First-principles data

| Formula | Symmetry | Case | Functional | Result |
|---|---|---|---|---|
| MgGa5O8 | F-43m | (111) surface, ending in half a plane of Ga over Mg and, on the other side, ending in half a plane of Ga over Ga and 3 O | r²SCAN | mean tensile surface stress τ (in-plane average) 2.8 N/m |
| CuLu3O6 (012) | P-1 | outermost layer O, subsurface O and LuO, from the bulk band edges | HSE | ionization energy 7.30 eV |
| ordered Mg0.5Cd0.5Te (001) | Amm2 | outermost layer a half-occupied layer of Mg, subsurface 2 Te, from the bulk band edges | r²SCAN+rVV10 | ionization energy 4.76 eV |
| CdIn4As4S | R3m | N on S's site | HSE | (0/−) level relative to the valence band maximum 0.04 eV; (0/−) level's depth below the conduction band minimum 0.44 eV |